Calculated properties

| Compound | Symmetry | Case | Theory | Remark | Result |
|---|---|---|---|---|---|
| θ-aluminum(III) oxide | C2/m | N substituting for O, O site with 4 Al ligands, mean bond length 1.93 Å, net spin moment 1 μB when the charge is 0 and 0 μB when it is -1, metastable geometry at charge 0 | HSE06 | the carrier changes its orbital on the way; from an extrapolated curve; such barriers missed their lab check, and real ones can be far lower | classical capture barrier from the configuration-coordinate curves (hole capture at charge -1) 0.03 eV |
| monoclinic HfO2 | P21/c | La on Hf's site next to interstitial Cu, net spin 1 μB at charge -1 and 0 μB at charge -2 | r²SCAN | one charge is never the lowest (negative U); the host also self-traps holes; such energies were too low in their lab check | vertical emission energy if radiative (hole capture at charge -2) 3.03 eV |
| OsAl | Pm-3m | Sb on Al's site, rich limits set by the pure elements or spontaneous vacancies, ignoring other compounds | r²SCAN | not checked against measurements | solution energy (Os-rich, Sb from bulk Sb) 0.99 eV; solution energy (Al-rich, Sb from bulk Sb) 1.88 eV |
| gas-phase reaction Mo(CH2CHCH2)Cp(CO)2 + AlH(CH$_3$)$_2$ → MoHCp(CO)2 + Al(CH$_2$CHCH$_2$)(CH$_3$)$_2$ | - | - | ωB97X-D3(BJ) | - | reaction entropy at 298 K and 1 bar 27.0 J/(mol K); zero-point contribution to the reaction enthalpy -2.1 kJ/mol |
| Pt(MeCp)Me3 adsorbed on amorphous InGaZnO4 with 6.9 OH per nm² | - | coverage 0.86 per nm², intact | r²SCAN+rVV10 | not checked against measurements; partly dissociated, with a bond stretched by over 18%; one small patch, and a learned potential made the glass; the surface is metastable, as it has a lower form; a bond of the surface opens | adsorption energy (negative if bound) -1.09 eV |
| chd* → cyclo[CH$_2$CHCHCHCHCH]* + H* on the (110) facet of Mo precovered with 10.7 F per square nanometre | - | 1.12 nm² cell, chd: 1,3-cyclohexadiene | optB88-vdW//rev-vdW-DF2 | the same calculation in rev-vdW-DF2 missed its lab check on clean surfaces' barriers; the layer has a lower arrangement that the search missed; the layer rearranges into a higher form than its reference, and a lower one may exist; any barrier to entering the layer is left out | energy of the transition state relative to the gas-phase reactant -1.77 eV |
| cuprite (red copper oxide) | - | N hopping between interstitial positions, path: the lowest for long-range travel, charge +1 | DD-r²SCAN | a rival form or path lies close; the supercell may bias an open shell's anisotropy; not checked against measurements | slope of the migration barrier with tensile biaxial strain in the (001) plane (minimum over orientations) -11 meV/%; slope of the migration barrier with tensile biaxial strain in the (001) plane (maximum over orientations) 50 meV/%; slope of the migration barrier with tensile strain under uniaxial stress along [110] (minimum over orientations) -28 meV/%; slope of the migration barrier with tensile strain under uniaxial stress along [110] (maximum over orientations) 45 meV/% |
| reaction AlH3(N(CH3)3)* → AlH2(N(CH3)3)* + H* on Al/Ni-terminated NiAl(110) precovered with 3.0 Me-amd per nm² | - | 1.64 nm² cell, Me-amd: N,N'-dimethylacetamidinate | harmonic transition-state theory on rev-vdW-DF2 | this method missed its lab check on clean surfaces' barriers; getting through the layer probably has a higher barrier; may be too fast, as any rise to the separated fragments isn't counted | log10 of the forward rate constant in s⁻¹ (200 °C) 8.7; log10 of the forward rate constant in s⁻¹ (300 °C) 8.9; log10 of the forward rate constant in s⁻¹ (400 °C) 9.1; log10 of the reaction probability per collision from the gas (300 °C, if the layer doesn't block it) -3.7 |
| amorphous In-Zn oxide (In:Zn = 1:2) | - | Zn atom (bonded to 4 O; 3.92 Å from the defect) at an O vacancy (charge +2; the missing O was bonded to 4 Zn; nearest metals Zn at 2.0 Å, Zn at 2.1 Å, Zn at 2.3 Å, Zn at 2.5 Å and Zn at 3.5 Å) | HSE06 on r²SCAN geometries | such values missed their lab check; a learned potential made the glass; includes a lasting rearrangement of the glass | quadrupole coupling C_Q of ⁶⁷Zn 19.5 MHz |
| zincblende carborundum | - | Mn substituting for Si, net spin moment: 4 μB for charge -1, 5 μB for charge -2 | HSE06 | such energies were too low in their lab check | vertical photoionization energy (electron release from charge -2) 0.43 eV; vertical emission energy if radiative (hole capture at charge -2) 1.80 eV |
| a-In$_2$O$_3$ | - | O atom (bonded to 4 In; to 3 In without the defect; 2.90 Å from the defect) at interstitial H (charge -1; as a hydroxyl; nearest metals In at 2.6 Å, In at 2.7 Å, In at 2.7 Å, In at 2.7 Å and In at 2.9 Å) | HSE06 on r²SCAN geometries | such values missed their lab check; a learned potential made the glass; it may ionize in a larger cell; metals trap two of the electrons, and in HSE06 such forms are almost never as stable as charge +1 | quadrupole coupling C_Q of ¹⁷O 2.89 MHz |
| amorphous InGaZnO_x (In/Ga/Zn molar ratio 10/1/1) | - | O atom (bonded to 4 In; 3.42 Å from the defect) at an O vacancy (charge +2; the missing O was bonded to 2 In and 1 Zn; nearest metals Zn at 2.2 Å, In at 2.3 Å, In at 2.9 Å, Ga at 3.0 Å and In at 3.6 Å) | r²SCAN | not checked against measurements; a learned potential made the glass; without the cell's charged background, about 0.2 eV higher per unit of positive charge; with the core hole its sign may differ | initial-state O 1s binding-energy shift (relative to its element's mean in the defect-free film) 0.53 eV; initial-state O 1s binding-energy shift (relative to the same atom without the defect) 0.18 eV |
| B_C associated with H near the interface of SiO$_2$ on 4H-SiC(11$\bar{2}$0) | - | depth 2.2 Å in 4H-SiC, interface 1 | r²SCAN | one site in one model; one charge is only metastable; the same calculation in HSE06 missed its lab check | transition level above valence band of 4H-SiC (0/-1) 2.71 eV |
| C diffusion along the Σ13 (31-40)[0001] symmetric tilt grain boundary in hcp Ru | - | - | PBEsol | the same calculation in r2SCAN missed its lab check | migration barrier of the interstitial C (along [0001]) 0.89 eV; migration barrier of the interstitial C (along [5-720]) 2.01 eV |
| N-vacancy–2H complex near the interface of a Si$_3$N$_4$ overlayer on the polar GaN faces | - | 1.4 Å into the GaN from its (0001) gallium-face interface with Si$_3$N$_4$ (interface 1) | r²SCAN | one site in one model; the passivant doesn't stay bonded at the defect; its depth differs with its charge; not checked against measurements | binding energy (positive if bound) relative to 2 separate atoms of interstitial H 4.9 Å into the GaN (Fermi level at the VBM of GaN) 0.87 eV; binding energy (positive if bound) relative to 2 separate atoms of interstitial H 4.9 Å into the GaN (Fermi level at mid-gap of GaN) 0.87 eV |
| a-GaZnO (Ga:Zn = 1:5) | - | O atom (neighbours Zn at 1.82 Å (which has 3 O), Zn at 1.94 Å (4 O), Zn at 1.94 Å (4 O); 3.07 Å from the defect) at an O vacancy with one H 2.4 Å away (charge 0; as H on metal; the missing O was bonded to 1 Ga and 3 Zn; the metals nearest to the vacant site are Ga at 1.7 Å, Zn at 2.1 Å, Zn at 2.1 Å, Zn at 2.5 Å and Ga at 3.2 Å) | r²SCAN | not checked against measurements; a learned potential made the glass; this form is never the stable one in HSE06 | isotropic ¹⁷O hyperfine coupling -34.7 MHz; principal ¹⁷O hyperfine value (smallest in size) -24.7 MHz; principal ¹⁷O hyperfine value (middle in size) -24.9 MHz; principal ¹⁷O hyperfine value (largest in size) -54.5 MHz |
| Hf grain-boundary diffusion in fcc Ir along the Σ5 (210)[001] symmetric tilt boundary | - | - | r²SCAN | this method missed its lab check | energy of the substitutional Hf above the most stable state of Hf there 0.00 eV; energy of the pair of substitutional Hf and a vacancy on Ir sites above the most stable state of Hf there 0.59 eV; energy of the Hf interstitial or interstitialcy above the most stable state of Hf there 1.75 eV |
| the reaction CH2NH2* → CHNH2* + H* on Al/Cu-terminated θ-CuAl2(101) | - | - | RPBE//rev-vdW-DF2 | not checked against measurements | reaction energy (each species adsorbed separately) 0.58 eV |
| clean ($\bar{1}$11) surface of monoclinic ZrO$_2$ | - | ordered monolayer of the amine C10H6F17N (R-NH2 → RNH2*, R = 1H,1H,2H,2H-perfluorodecyl) | BEEF-vdW on rev-vdW-DF2 geometries | this kind of calculation missed its lab check | packing density with the lowest energy per molecule (out of 2.25 and 3.38) 2.25 molecules/nm² |
| wolfram (W) | Pm$\bar{3}$n | Li in an interstitial position | RPBE on r²SCAN geometries | not checked against measurements | solution energy (against bulk Li) 5.24 eV |
| 2H-tungsten(IV) sulfide | P6$_3$/mmc | complex formed by a missing W atom and C substituting for S, 2H polytype, at the measured lattice, charge 0, C1 symmetry, atom: the defect's C, with 3 S and 2 W as neighbours | r²SCAN | - | on-site force constant (stiffest axis, with all other atoms held) 25.9 eV/Å²; on-site force constant (middle axis, with all other atoms held) 22.1 eV/Å²; on-site force constant (softest axis, with all other atoms held) 9.94 eV/Å² |
| OH-terminated α-cristobalite SiO$_2$(101) with 4.9 OH nm⁻² as single silanols | - | reaction O-Ta(NMe2)4* → O-Ta(NMe2)2(NMeCH2)* + HNMe2 (hydrogen transfer between ligands; following O-H* + Ta(NMe2)5 → O-Ta(NMe2)4* + HNMe2; the grafted Ta is bonded to one O of the surface), 1.63 nm² supercell | RPBE//r²SCAN+rVV10 | not checked against measurements | reaction energy (to the separated products) 0.25 eV; reaction energy (to the separated products, at the best site found) -0.03 eV; reaction energy (to the adsorbed products, before desorption) 0.66 eV; desorption energy of the gaseous product -0.41 eV |
| SiGe (F-43m) with Zn replacing 1.56% of the Ge atoms (3.7×10²⁰ cm⁻³) | - | neutral dopants arranged periodically in an ordered alloy, fixed undoped r2SCAN cell, without spin-orbit interaction | r²SCAN | the same calculation in HSE06 missed its lab check | theoretical change in the band gap on doping (between the host-like band edges) -0.131 eV |
| zirconium disilicide (ZrSi$_2$) | Cmcm | P trapped at a vacancy of Zr | RPBE on rescaled r²SCAN geometries | not checked against measurements | log10 of the vacancies per host atom needed to trap half of the P (100 °C) -32.9; log10 of the vacancies per host atom needed to trap half of the P (400 °C) -18.3; log10 of the vacancies per host atom needed to trap half of the P (800 °C) -11.5 |
| amorphous InGaZnO_x (In/Ga/Zn molar ratio 4/2/3) | - | In atom (bonded to 4 O; to 5 O without the defect; 2.67 Å from the defect) at an O vacancy holding one H (charge -1; as H on metal; the missing O was bonded to 3 In and 1 Zn; nearest metals In at 2.0 Å, In at 2.0 Å, Zn at 2.3 Å, In at 2.7 Å and Zn at 3.2 Å) | LAK on r²SCAN geometries | such values missed their lab check, which had only other elements; a learned potential made the glass; it may ionize in a larger cell; metals trap two of the electrons, and in HSE06 such forms are almost never as stable as charge +1; the sign means little, as η is near 1 | quadrupole coupling C_Q of ¹¹⁵In -107 MHz |
| a-InGaO (In:Ga = 1:5) | - | O atom (bonded to 1 In and 2 Ga; 3.00 Å from the defect) at interstitial H (charge -1; as a hydroxyl; nearest metals Ga at 2.4 Å, In at 2.6 Å, Ga at 2.6 Å, Ga at 2.9 Å and In at 3.2 Å) | HSE06 on r²SCAN geometries | such values missed their lab check; a learned potential made the glass; metals trap two of the electrons, and in HSE06 such forms are almost never as stable as charge +1; includes a lasting rearrangement of the glass | quadrupole coupling C_Q of ¹⁷O 5.77 MHz |
| gaseous InH2(OSiMe3) | - | name: dihydrido(trimethylsiloxo)indium | G0W0@ωB97X-D3(BJ)//ωB97X-D3(BJ) | - | binding energy of occupied level 1 (counted from the highest, with levels of like energy grouped) 10.0 eV |
| cobalt monosilicide (CoSi) | P2$_1$3 | free-standing 1.75 nm thick (100) film, 32 at. layers, each face Co/Si-term. and cut 0.87 Å above next Co/Si layer, ordered O(ads) on top face, 5.2 at./nm², T = 300 K, I ∥ higher-conductance in-plane <100>, atomic-sphere-projected | r²SCAN | magnetic here, unlike the bulk, perhaps spuriously | share of the ballistic conductance (layer 6 from the top, Si) 0.3 %; share of the ballistic conductance (layer 7 from the top, Si) 0.3 %; share of the ballistic conductance (layer 8 from the top, Co) 6.1 %; share of the ballistic conductance (layer 9 from the top, Co) 5.3 %; share of the ballistic conductance (layer 10 from the top, Si) 0.3 %; share of the ballistic conductance (layer 11 from the top, Si) 0.3 % |
| substitutional Zr on the Ti site in amorphous Ti$_{38}$B$_{25}$N$_{37}$ | - | averaged over sites | r²SCAN | a learned potential made the glass | Bader charge of Zr 1.90 e; Bader volume of Zr 12.1 Å³; magnetic moment of Zr 0 μB; distance from Zr to its nearest atom 2.11 Å |
| magnesium aluminium oxide spinel | - | Ru in an interstitial position, best-case growth conditions for incorporation, μ_Ru = 0 eV with the elemental standard state as zero | r²SCAN with HSE06 band edges | a lower state may be missing; not checked against measurements | formation energy with Fermi level at valence band top (charge +2) -0.01 eV; formation energy with Fermi level at valence band top (charge +1) 5.10 eV; formation energy with Fermi level at valence band top (charge 0) 10.27 eV; formation energy with Fermi level at valence band top (charge -1) 15.78 eV; formation energy with Fermi level at valence band top (charge -2) 22.41 eV; formation energy with Fermi level in mid gap 7.18 eV |
| amorphous In-Ga-Zn oxide (In:Ga:Zn = 2:1:3) | - | O atom (bonded to 1 In, 1 Ga and 2 Zn; 3.93 Å from the defect) at interstitial H (charge +1; as a hydroxyl; nearest metals Zn at 2.5 Å, Zn at 2.5 Å, Zn at 2.6 Å, In at 2.7 Å and In at 3.2 Å) | LAK on r²SCAN geometries | such values missed their lab check; a learned potential made the glass; includes a lasting rearrangement of the glass | quadrupole coupling C_Q of ¹⁷O 3.14 MHz |
| the aqueous cleavage of the Ge-Si bond of GeH2(SiH3)-SiH3 (a cluster model of SiGe) by HF | - | 6 further explicit waters, etchant at 1 mol/L, direct path with no adduct | r²SCAN-D4/SMD//B3LYP-D4 | this method missed its lab check; the change with temperature is unreliable; ωB97M-V's barriers for Ge and SiGe are far above those from measured etch rates | log10 of the Eyring rate per bond in s⁻¹ (80 °C, 1 mol/L of etchant) -12.9 |